Simulation summary

We ran r²SCAN+SOC on rutile-type iridium dioxide ([100]–[001] shear strain: +3.38%) and found that its density of states within about 0.2 eV of the Fermi level is 0.457 states/eV per atom, its energy relative to the unstrained cell is 4.384 meV/atom and its shear stress is 3.901 GPa. We ran HSE06+D3(BJ) on LuTaS<sub>4</sub> (#10) (remark: without LO-TO splitting) and found that its highest zone-center phonon frequency is 372 cm-1. When CdGd<sub>3</sub>O (#166) (uniaxial strain ε = -2% along [0001]) is calculated with DFT (r2SCAN), the volume is 22.4 Å³/atom. When Zr<sub>2</sub>PdSi<sub>2</sub> (#71) (at p = 6 GPa) is calculated with DFT (LDA), the calculated band gap is 0.00 eV. We ran PBEsol+DMFT on Sr<sub>2</sub>WTiO<sub>6</sub> (#12) (uniaxial strain ε = -2.4% along [100]) and found that its largest lasting moment of a d shell in the paramagnet is 0.080 μB, its largest instantaneous moment of a d shell is 1.302 μB and its mass enhancement of the quasiparticles is 1.058. When LaSc3As4 (Cmmm) is calculated with PET-OMat-S (machine-learned potential), the bulk modulus is 76 GPa. We ran hybrid DFT (HSE06) on Ba6SSe3Te2 (C2/m) (-1.6% biaxial strain in the (100) plane) and found that its calculated smallest direct gap is 2.492 eV, its energy relative to the unstrained cell is 6.078 meV/atom and its mean in-plane stress, positive in tension is -1.601 GPa. We ran DFT (PBEsol) on ordered Y<sub>3</sub>Sc<sub>0.5</sub>In<sub>0.5</sub>N<sub>4</sub> (#10) (uniaxial strain ε = -0.8% along [100]) and found that its calculated smallest direct gap is 0.405 eV. When α-magnesium sesquicarbide is calculated with PET-OMAD-S (machine-learned potential), the formation energy is 0.18 eV/atom. As measured, it has a formation enthalpy of 79.5 kJ/mol (298 K). When LiBGeO<sub>4</sub> (#82) (under biaxial strain of +0.5% in the (110) plane) is calculated with HSE06@PBE, the calculated band gap is 6.64 eV. We ran hybrid DFT (HSE06) on CsTaCl<sub>6</sub> (cesium hexachlorotantalate(V)) (#12) and found that its calculated band gap is 4.10 eV. We ran PET-OMat-S (machine-learned potential) on Cd4ZnGaN2 (P-6m2) and found that its formation energy is 0.46 eV/atom. We ran DFT (r2SCAN) on ordered Hf<sub>0.5</sub>Zr<sub>0.5</sub>Sb<sub>0.5</sub>As<sub>0.5</sub> (#187) and found that its density of states within about 0.4 eV of the Fermi level is 0.287 states/eV per atom. We ran DFT (r2SCAN) on SrPtH4 (Immm) (+2.25% shear strain between [001] and [100]) and found that its hole mass (harmonic mean over directions) is 0.490 m_e, its energy relative to the unstrained cell is 0.258 meV/atom and its shear stress is 0.298 GPa. We ran DFT (PBEsol) on Rb<sub>2</sub>KAg<sub>3</sub>Sb<sub>2</sub> (#166) (under biaxial strain of +2% in the (10-10) plane) (remark: doubtful) and found that its hole mass (harmonic mean over directions) is 0.675 m_e. When GeSe<sub>2</sub> (germanium diselenide) (#122) (at p = 4 GPa) is calculated with PET-MAD-S 1.6 (machine-learned potential), the volume is 24.0 Å³/atom. We ran hybrid DFT (HSE06) on Ca<sub>2</sub>HfO<sub>4</sub> (#139) (at p = 15 GPa) and found that its calculated band gap is 5.12 eV. We ran DFT (PBEsol) on Ru<sub>4</sub>GaGe<sub>3</sub> (#146) and found that its volume is 14.0 Å³/atom. We ran B3LYP on Ag<sub>2</sub>ZnSiSSe<sub>3</sub> (#8) (under biaxial strain of -2.4% in the (001) plane) and found that its calculated band gap is 2.31 eV. When rhombohedral B<sub>13</sub>C<sub>2</sub> is calculated with BEEF-vdW, the density of states within about 0.4 eV of the Fermi level is 0.228 states/eV per atom. We ran vdW-DF-cx on Pb5GeO8 (P-1) and found that its calculated smallest direct gap is 2.297 eV. When Fe<sub>4</sub>Co<sub>3</sub>NiB<sub>4</sub> (#38) is calculated with MS1, the calculated band gap is 0.00 eV. We ran DD-r²SCANH on KNbO3 (Pm-3m) and found that its calculated band gap is 3.29 eV. When FeIr<sub>8</sub> (#139) (under biaxial strain of +2% in the (001) plane) is calculated with PBEsol+DMFT, the largest lasting moment of a d shell in the paramagnet is 1.230 μB, the largest instantaneous moment of a d shell is 2.214 μB and the mass enhancement of the quasiparticles is 1.405.